DFT results

## Sc2Pd3Ga2 (space group C2/m)
DFT (r2SCAN) results
abs. cross section per particle volume (small sphere in water, 400–700 nm): 18 μm²/μm³
abs. cross section per particle volume (small sphere in water, 700–1350 nm): 5.5 μm²/μm³